DFT results

TiV3O8 (space group P2/m); CHGNet 0.3.0 (machine-learned potential); frequency of the lowest Γ-point optical mode (negative values denote imaginary frequencies) -79.92 cm^-1